DFT results

HgTlInPbBr4 (Cm, #8) was studied in MS0, where its electron effective mass equals 0.40 electron masses.

Within GGA-PBEsol, In5P4As (I-4) is found to have an electron effective mass of 0.03 electron masses.

Ga2Al2TeSe5 (P1, #1) was studied in GGA-PBEsol (remark: doubtful), where its electron effective mass equals 0.26 electron masses.

A free-standing 2D crystal of InSb3S6 (Cmc2_1, #36) (2 layers) was studied in DFT-LDA, where its electron effective mass equals 0.28 electron masses.